{"formula": "reaction OCH3(g) + e⁻ → HCHO⁺(g) + H(g) + 2e⁻", "case": "parent molecule: methoxy radical", "xc": "B2GP-PLYP-D3(BJ)//ωB97X-D3(BJ)", "remark": "not checked against measurements", "0 K thermochemical threshold energy [eV]": 11.69}
{"formula": "reaction InHI(g) + e⁻ → InH⁺(g) + I(g) + 2e⁻", "xc": "ωB97M-V//ωB97X-D3(BJ)", "remark": "not checked against measurements", "0 K thermochemical threshold energy [eV]": 9.56}
{"formula": "gas-phase dissociative ionization e⁻ + CoCp(C2H4)2 → Co(C2H4)2 + Cp⁺ + 2 e⁻", "xc": "B2GP-PLYP-D3(BJ)//ωB97X-D3(BJ)", "remark": "not checked against measurements; the double hybrid and the other functionals disagree", "0 K thermochemical threshold energy [eV]": 12.96}
{"formula": "gas-phase DEA reaction ZrCl2 + e⁻ → ZrCl + Cl⁻", "xc": "PBE0-D3(BJ)//ωB97X-D3(BJ)", "remark": "not checked against measurements; a ground state's spin is unsure", "0 K thermochemical threshold energy [eV]": 1.74}
{"formula": "dissociative electron capture by gaseous TiH3(SH) to give TiH2(SH)⁻ and atomic hydrogen", "xc": "r²SCAN-D4//ωB97X-D3(BJ)", "remark": "not checked against measurements", "0 K thermochemical threshold energy [eV]": 1.07}
{"formula": "the gas-phase dissociative electron attachment e⁻ + TaCl4(dmp) → TaCl4 + dmp⁻", "case": "dmp: 3-dimethylaminopropyl", "xc": "B2GP-PLYP-D3(BJ)//ωB97X-D3(BJ)", "remark": "not checked against measurements", "0 K thermochemical threshold energy [eV]": 3.51}
{"formula": "the gas-phase dissociative electron attachment e⁻ + SbI2 → SbI + I⁻", "xc": "r²SCAN-D4//ωB97X-D3(BJ)", "remark": "not checked against measurements", "0 K thermochemical threshold energy [eV]": -0.93}
{"formula": "gas-phase dissociative electron attachment e⁻ + AsH(iPr) → As(iPr)⁻ + H", "xc": "r²SCAN-D4//ωB97X-D3(BJ)", "remark": "not checked against measurements", "0 K thermochemical threshold energy [eV]": 2.06}
{"formula": "reaction PF5(g) + e⁻ → PF4⁺(g) + F(g) + 2e⁻", "xc": "B2GP-PLYP-D3(BJ)//ωB97X-D3(BJ)", "remark": "not checked against measurements", "0 K thermochemical threshold energy [eV]": 13.05}
{"formula": "dissociative electron capture by ZnBr to give Zn + Br⁻ in the gas phase", "xc": "PBE0-D3(BJ)//ωB97X-D3(BJ)", "remark": "not checked against measurements", "0 K thermochemical threshold energy [eV]": -1.51}
{"formula": "gas-phase dissociative electron attachment e⁻ + MoCl2(NCMe)2 → MoCl(NCMe)2⁻ (rearranged) + Cl", "case": "NCMe: acetonitrile", "xc": "r²SCAN-D4//ωB97X-D3(BJ)", "remark": "not checked against measurements", "0 K thermochemical threshold energy [eV]": 2.05}
{"formula": "the gas-phase ion-pair formation e⁻ + Rh(NO) → Rh⁺ + NO⁻ + e⁻", "xc": "ωB97M-V//ωB97X-D3(BJ)", "remark": "not checked against measurements; unsure, as CCSD(T) disagrees; an atom's spin-orbit lowering may be too small", "0 K thermochemical threshold energy [eV]": 9.25}